We ran r2SCAN on Ca₃Pd₂Ag₂ in Cmmm, orthorhombic and found that its energy width ΔE of the hyperbolic window is 0.00 eV and its interband ε_2 averaged over 800–2500 nm is 15.